ordered Sn0.5Ge0.5O (P4/nmm), +3% uniaxial deformation along [110] / rev-vdW-DF2 / minimum optical phonon frequency ω_min at the Γ point (imaginary modes negative) -102.2 1/cm
C1 N1 Ti2 (R-3m), (0001) plane strained biaxially by +2.25%, remaining dimensions unchanged / DFT-LDA / average nearest-neighbor distance 2.139 Å / minimum distance from N to its nearest neighbors 2.143 Å / first-shell N bond distance (max.) 2.143 Å
Ge4 Ni1 Pd2 Pt1 (Pm) / PET-OMat-S (machine-learned potential) / arithmetic mean of the Voigt and Reuss shear moduli 44.52 GPa / isotropic Young's modulus in the Voigt–Reuss–Hill (VRH) scheme 119.4 GPa
YAl2BN4 (P3m1) / DFT (PBE) / density 3.882 g/cm^3 / average nearest-neighbor distance 1.822 Å / a-axis length 3.156 Å / c lattice constant 10.40 Å / Y-site bond length averaged over the 4 nearest neighbours 2.157 Å
Ag1 Mo3 (Pm-3m) / DFT (PBE) / minimum optical phonon frequency ω_min at the Γ point (imaginary modes negative) 141.5 1/cm
ordered InTe0.5S0.5 (R-3m) / rSCAN / near-Fermi-level density of states (DOS, window half-width ≈ 0.2 eV) 0.506 states/eV per atom / average v_F 6.893 10⁵ m/s
ordered In0.5Ga0.5As (P3m1) / PET-OMat-S (machine-learned potential) / bulk modulus B 49 GPa
Al2 Ni1 Ru1 (P4/mmm) / MACE-MPA-0 (machine-learned potential) / volume 12.8 Å3/atom
SnBi2Se2S (Imm2), +0.5% uniaxial strain along [010] / PET-OMat-S (machine-learned potential) / E(ε) − E(0) 0.266 meV atom⁻¹ / longitudinal stress in uniaxial tension (+) or compression (−) 0.617 GPa
Al4 Ga1 N6 Y1 (Cm), in the ScGaAl4N6 lattice / rSCAN (remark: doubtful) / hole conductivity effective mass (directional harmonic mean) 2.575 m_e
Ga1 In3 Se2 Te2 (P3m1) / rev-vdW-DF2 / volume 31.8 Å3/atom
Cl18 Pb2 Si1 Zn3, 2D sheet / PBEsol+D3(BJ) / ionization potential 7.49 eV
TiSiC2 (R3m), +1% uniaxial strain along [0001] / PET-OMat-S (machine-learned potential) (remark: without LO-TO splitting) / highest Γ-point phonon frequency 723 1/cm
La1 Ru3 Si2 (P6/mmm), (0001) biaxial strain, ε = +4.5% / DFT (PBEsol) (remark: doubtful) / near-Fermi-level density of states (DOS, window half-width ≈ 0.2 eV) 0.544 states/eV per atom / E(ε) − E(0) 13.38 meV atom⁻¹ / average in-plane stress (tensile positive) 1.236 GPa
Ba2 O6 Pb1 Sn1 (P4/mmm), -1% uniaxial deformation along [110] / DFT (PBEsol) (remark: doubtful: the average over energy may be far from the value at the Fermi level itself, and can even change the other way) / near-Fermi-level density of states (DOS, window half-width ≈ 0.2 eV) 0.206 states/eV per atom
Cl6 Cs2 In1 Li1 (R-3m) / DFT (PBEsol) / formation enthalpy -1.75 eV/atom